crystal; space group; case; theory; remark; average electron effective mass [m_0]; experimental value
PbSnHf2O6; P4/mmm; -; GGA-PBE; doubtful; 0.26; -
ZrSi5N8; I-4; -; GGA-PBEsol; -; 1.02; -
SiC; P3m1; pressurized to 4.5 GPa; PBE+D3; -; 0.35; SiC (α, P63mc) at ambient pressure: electron mass 0.6 m_e (averaged effective mass)
lonsdaleite Si; -; (0001) in-plane biaxial strain of +1.5%; optB86b-vdW; -; 0.28; unstrained Si (phase not stated): electron mass 0.19 m_e (lowest value of the anisotropic mass)
Cs3AuS; P63/mmc; -; r²SCAN; -; 0.60; -
Hf3Si3N8; R3; -; mBJ; doubtful; 1.63; -
K2CdF2Cl2; P4/mmm; -; rev-vdW-DF2; -; 0.47; -
GeSi7; Amm2; -1% biaxial strain in the (100) plane; optB86b-vdW; doubtful; 0.27; -